r2SCAN gives orthorhombic MnFe₄ in No. 69 a computed E_gap of 0.00 eV.
r2SCAN gives benitoite-type KMgP₃O₉ a magnetic moment of 0.00 μB per atom.
r2SCAN gives a rhombohedral MgTi₁₁B₂₄(101̄1) slab in No. 166 a surface formation energy of 3.22 J m⁻².
r2SCAN gives B2 IrAl in Pm-3m a ρ_calc of 13.60 g cm⁻³, an energy relative to the most stable decomposition products of -131 meV atom⁻¹, a cohesive energy of 6.39 eV/atom and a density of states at the Fermi level of 0.18 per eV per atom. In the lab, IrAl (Pm-3m) shows a density of 13.709 g/cm³ (X-ray).
HSE06 gives orthorhombic CsTaB₂O₆ in No. 31 a computed minimum direct band gap of 5.27 eV.
PBEsol predicts that Y5Ni2 in C2/c has a surface energy of the most stable facet and termination of 1.12 J m⁻².
r2SCAN predicts that tetragonal Co₃Pd₅ in No. 123 has a shear elastic modulus of 57 GPa and a Young's modulus of 154 GPa.
r2SCAN+D4 gives hexagonal niobium diselenide (NbSe₂) in No. 187 a shear elastic modulus of 24 GPa and a Young's modulus of 60 GPa.
HSE06 gives sillenite-type Bi₁₂GeO₂₀ a computed minimum direct band gap of 3.97 eV and a computed electronic band gap E_g with SOC included of 3.28 eV. In experiments on it, the optical gap is 3.0 eV (absorption edge, approximate).
r2SCAN predicts that a (110) slab of nickel (Ni) has a surface formation energy of 2.54 J m⁻². In the lab, Ni (Fm-3m) shows a mean surface energy of 1.94 J/m² (at melting point, in vacuum, zero creep).
r2SCAN gives orthorhombic TaNb₂Au in No. 40 a bulk elastic modulus of 200 GPa.
r2SCAN predicts that Zr4Ga2S in C2/m has a bulk elastic modulus of 123 GPa.
r2SCAN predicts that La2Ni4ZnGe3 in P-4m2 has a bulk elastic modulus of 118 GPa.
r2SCAN predicts that PtCuAl4 in P4/mmm has an enthalpy of formation of -0.59 eV/atom.
an optimally tuned hybrid (PBE-based, with a spin-orbit correction) gives tetragonal Rb₂MgSnTe₄ in No. 121 a computed energy difference ΔE_g between the smallest direct and fundamental band gaps using the optimally tuned (OT) hybrid of 0.45 eV.
HSEsol predicts that monoclinic NiIn₁₅Te₈S₁₆ in No. 8 has a volume of 30.9 Å³ per atom.
r2SCAN predicts that a tetragonal ZrPd₂(112) slab in No. 139 has a surface formation energy of 1.73 J m⁻².
r2SCAN gives UHfNb2C4 in P2/m a ρ_calc of 10.85 g cm⁻³, an energy relative to the most stable decomposition products of 11 meV atom⁻¹, a cohesive energy of 7.60 eV/atom and a density of states at the Fermi level of 0.46 per eV per atom.
r2SCAN+rVV10 gives an orthorhombic Sc₃Sb₂Se(103) slab in No. 71 a surface formation energy of 0.69 J m⁻².
HSE06 gives sulvanite-type Cu3NbTe4 in P-43m a magnetic moment of 0.00 μB per atom.
r2SCAN, against HSE06's band edges gives interstitial Cu in CaF2 in Pnma a donor ionisation energy (E_C − E_D) of 2.95 eV, a deepest defect level measured from the nearest band edge of 3.53 eV and an acceptor CTL w.r.t. VBM of 7.07 eV.
r2SCAN gives weberite-type Pr₃NbO₇ a ρ_calc of 6.47 g cm⁻³ and an energy relative to the most stable decomposition products of -14 meV atom⁻¹.
r2SCAN+rVV10 predicts that rhombohedral Cs₂Zr(BO₃)₂ in No. 166 has a volume of 15.4 Å³ per atom.
band alignment in G0W0 (on r2SCAN's bands) gives a (110) slab of cubic magnesium telluride (MgTe) in No. 216 an IP (G0W0) of 7.25 eV and an EA (G0W0) of 3.08 eV.